Simulation summary

formula  symmetry  case  functional  static dielectric constant
Na3Li3TePo2  Imm2  ε_[001] = +1.5%, uniaxial  PBEsol  9.3